Computed values

formula & space group & functional & remark & result \\
\hline
tetragonal CaMg$_{3}$La$_{2}$ & P4/mmm & MACE-MPA-0 (machine-learned potential) & - & shear modulus (Hill average) 19.02 GPa; Young's modulus (Hill average) 47.64 GPa; elastic constant C11 46.58 GPa; elastic constant C12 26.28 GPa; elastic constant C13 25.26 GPa; elastic constant C33 42.22 GPa \\
orthorhombic GeC$_{3}$ & Imm2 & r2SCAN & - & shear modulus (Hill average) 245.4 GPa; Young's modulus (Hill average) 560.8 GPa; highest zone-centre vibration of the computed cell 1086 cm⁻¹; energy of mixing from Ge and C in the P63/mmc structure 648.0 meV/atom; Poisson's ratio (Hill average) 0.143; Vickers hardness (empirical estimate) 37.05 GPa \\
tetragonal Li$_{2}$ScGaTe$_{4}$ & I$\bar{4}$ & PET-OMat-S (machine-learned potential) & - & shear modulus (Hill average) 8.01 GPa; Young's modulus (Hill average) 21.66 GPa; elastic constant C11 31.66 GPa; elastic constant C12 19.18 GPa; elastic constant C13 21.44 GPa; elastic constant C33 32.59 GPa \\
orthorhombic ScHfIr$_{2}$ & Cmmm & MACE-MPA-0 (machine-learned potential) & doubtful: it relaxed to a cell whose proportions differ from the given one's by over 8% & shear modulus (Hill average) 32.14 GPa; Young's modulus (Hill average) 90.77 GPa; Poisson's ratio (Hill average) 0.412; longitudinal speed of sound in a polycrystal 3.832 km/s; transverse speed of sound in a polycrystal 1.483 km/s; elastic Debye temperature 193.7 K \\
Ba4Zr3O10 & I4/mmm & rigid-ion Morse (force field) & - & shear modulus (Hill average) 73.86 GPa; Young's modulus (Hill average) 188.8 GPa; elastic constant C11 324.0 GPa; elastic constant C12 68.05 GPa; elastic constant C13 60.59 GPa; elastic constant C33 258.7 GPa \\
SrLi2Te2 & I4/mmm & PBEsol & - & shear modulus (Hill average) 13.16 GPa; Young's modulus (Hill average) 34.95 GPa; elastic constant C11 73.77 GPa; elastic constant C12 9.56 GPa; elastic constant C13 17.28 GPa \\
LaTiPd2 & P4/mmm & MACE-MPA-0 (machine-learned potential) & - & shear modulus (Hill average) 30.94 GPa; Young's modulus (Hill average) 83.01 GPa; elastic constant C11 117.5 GPa; elastic constant C12 73.55 GPa; elastic constant C13 69.41 GPa; elastic constant C33 126.8 GPa \\
orthorhombic B$_{3}$P$_{2}$N & Cmcm & LDA & - & shear modulus (Hill average) 60.29 GPa; Young's modulus (Hill average) 148.5 GPa; highest zone-centre vibration of the computed cell 1244 cm⁻¹; Poisson's ratio (Hill average) 0.232 \\
trigonal BaBi$_{2}$O$_{6}$ & P$\bar{3}$1m & PBEsol & - & shear modulus (Hill average) 30.77 GPa; Young's modulus (Hill average) 81.20 GPa; elastic constant C11 153.9 GPa; elastic constant C12 83.93 GPa; elastic constant C13 44.63 GPa \\
cubic ScB$_{3}$N$_{4}$ & P$\bar{4}$3m & PET-OMAD-S (machine-learned potential) & - & shear modulus (Hill average) 131.8 GPa; Young's modulus (Hill average) 339.5 GPa; elastic constant C11 422.6 GPa; elastic constant C12 188.0 GPa; elastic constant C44 142.6 GPa; Poisson's ratio (Hill average) 0.287 \\
tetragonal HfAu$_{6}$Ga & P4/mmm & PET-OMat-S (machine-learned potential) & doubtful: it relaxed to a cell whose proportions differ from the given one's by over 8% & shear modulus (Hill average) 9.33 GPa; Young's modulus (Hill average) 27.22 GPa; elastic constant C11 120.0 GPa; elastic constant C12 110.7 GPa; elastic constant C13 110.9 GPa; elastic constant C33 111.3 GPa \\
orthorhombic HfGe$_{2}$TiO$_{8}$ & Cmm2 & PET-OMAD-S (machine-learned potential) & - & shear modulus (Hill average) 111.8 GPa; Young's modulus (Hill average) 286.4 GPa; Poisson's ratio (Hill average) 0.281; longitudinal speed of sound in a polycrystal 7.422 km/s; transverse speed of sound in a polycrystal 4.097 km/s; elastic Debye temperature 623.1 K \\
rhombohedral ScBiAl$_{2}$O$_{6}$ & R3 & PET-OMAD-S (machine-learned potential) & - & shear modulus (Hill average) 93.14 GPa; Young's modulus (Hill average) 235.8 GPa; highest zone-centre vibration of the computed cell 710.8 cm⁻¹; energy of mixing from BiAlO3 and ScAlO3 in the R3c structure 35.65 meV/atom; Poisson's ratio (Hill average) 0.266; longitudinal speed of sound in a polycrystal 6.723 km/s \\
monoclinic Cu$_{2}$ZnIn$_{2}$Se$_{3}$S$_{2}$ & Cm & PET-OMAD-S (machine-learned potential) & - & shear modulus (Hill average) 23.52 GPa; Young's modulus (Hill average) 62.93 GPa; Poisson's ratio (Hill average) 0.338; longitudinal speed of sound in a polycrystal 4.226 km/s; transverse speed of sound in a polycrystal 2.091 km/s; elastic Debye temperature 248.2 K \\
InAl4Sb2P3 & Cm & HSE06 & - & shear modulus (Hill average) 39.68 GPa; Young's modulus (Hill average) 100.2 GPa; highest zone-centre vibration of the computed cell 432.9 cm⁻¹; energy of mixing from InAl4Sb5 and InAl4P5 in the Cm structure 49.94 meV/atom; Poisson's ratio (Hill average) 0.262; Vickers hardness (empirical estimate) 5.991 GPa \\
hexagonal LuNiAs & P6$_{3}$/mmc & SevenNet-0 (machine-learned potential) & - & shear modulus (Hill average) 28.17 GPa; Young's modulus (Hill average) 78.40 GPa; elastic constant C11 180.7 GPa; elastic constant C12 128.9 GPa; elastic constant C13 93.03 GPa; elastic constant C33 129.9 GPa \\
tetragonal ordered Sc$_{0.625}$Al$_{0.375}$N & P4mm & PBEsol & - & shear modulus (Hill average) 168.5 GPa; Young's modulus (Hill average) 402.7 GPa; elastic constant C11 403.8 GPa; elastic constant C12 111.0 GPa; elastic constant C13 130.6 GPa \\
rhombohedral Be$_{2}$Zn$_{5}$S$_{5}$Te$_{2}$ & R3m & PBEsol & - & shear modulus (Hill average) 31.32 GPa; Young's modulus (Hill average) 81.71 GPa; elastic constant C11 109.5 GPa; elastic constant C12 47.67 GPa; elastic constant C13 41.24 GPa \\
tetragonal TaRhPtMn & I$\bar{4}$m2 & MACE-MPA-0 (machine-learned potential) & - & shear modulus (Hill average) 90.22 GPa; Young's modulus (Hill average) 236.3 GPa; highest zone-centre vibration of the computed cell 205.1 cm⁻¹; Poisson's ratio (Hill average) 0.309; longitudinal speed of sound in a polycrystal 4.743 km/s; transverse speed of sound in a polycrystal 2.492 km/s \\
orthorhombic Cd$_{3}$HgS$_{3}$Se & Amm2 & MACE-MPA-0 (machine-learned potential) & - & shear modulus (Hill average) 14.32 GPa; Young's modulus (Hill average) 39.00 GPa; Poisson's ratio (Hill average) 0.362; longitudinal speed of sound in a polycrystal 3.504 km/s; transverse speed of sound in a polycrystal 1.630 km/s; elastic Debye temperature 181.1 K \\
Zr2VC3 & Immm & PET-MAD-S 1.6 (machine-learned potential) & - & shear modulus (Hill average) 155.9 GPa; Young's modulus (Hill average) 381.9 GPa; Poisson's ratio (Hill average) 0.225; longitudinal speed of sound in a polycrystal 8.311 km/s; transverse speed of sound in a polycrystal 4.951 km/s; elastic Debye temperature 718.2 K \\
monoclinic Hg$_{4}$S$_{2}$SeTe & Cm & Stillinger-Weber (force field) & - & shear modulus (Hill average) 18.98 GPa; Young's modulus (Hill average) 51.13 GPa; Poisson's ratio (Hill average) 0.347; longitudinal speed of sound in a polycrystal 3.178 km/s; transverse speed of sound in a polycrystal 1.539 km/s; elastic Debye temperature 170.0 K \\
rhombohedral MgPb$_{3}$Se$_{3}$Te & R3m & GFN1-xTB (tight binding) & - & shear modulus (Hill average) 19.14 GPa; Young's modulus (Hill average) 50.73 GPa; elastic constant C11 105.5 GPa; elastic constant C12 68.40 GPa; elastic constant C13 31.24 GPa; elastic constant C33 41.27 GPa \\
hexagonal Ti$_{4}$AuInC$_{2}$ & P$\bar{6}$m2 & SevenNet-0 (machine-learned potential) & - & shear modulus (Hill average) 54.89 GPa; Young's modulus (Hill average) 143.5 GPa; elastic constant C11 193.2 GPa; elastic constant C12 82.82 GPa; elastic constant C13 87.72 GPa; elastic constant C33 218.3 GPa \\